{"formula": "one Xe atom on free-standing graphene with a ten-atom hole (two fused rings) whose 8 rim atoms each carry one H", "case": "at the transition state for permeation", "xc": "r²SCAN+rVV10", "hole widening, mean in-plane move of the nearest H atoms away from the penetrating species [Å]": 0.08}
{"formula": "lone H₂ molecule on a substrate-free, pristine SiO₂ sheet with the hexagonal bilayer structure", "case": "at the transition state for permeation", "xc": "r²SCAN+rVV10", "hole widening, mean in-plane move of the nearest O atoms away from the penetrating species [Å]": 0.02, "hole widening, mean in-plane move of the nearest Si atoms away from the penetrating species [Å]": 0.01}